Calculated properties

Task: estimate the LDA result for the (112̄0) surface plane of trigonal Pb₂SnS₂Se (P3m1) (d_slab = 8.5 Å).
Answer: electron affinity 3.8 eV

Task: estimate the r2SCAN+D4 result for a two-dimensional structure of rhombohedral Bi₂Te₃ (R3̄m) (2-layer).
Answer: electron affinity 4.3 eV
Experimentally, Bi2Te3 (R-3m) has an electron affinity of 5.2 eV.

Task: estimate the vdW-DF-cx result for the (010) surface plane of monoclinic ZrS₂ (P2₁/c) (d_slab = 12.7 Å).
Answer: electron affinity 3.2 eV

Q: What does HSE06 give for the (110) surface plane of cubic InN (F4̄3m) (d_slab = 5.4 Å)?
A: The electron affinity is 4.5 eV.
In experiments on InN (P63mc), the electron affinity is 5.8 eV.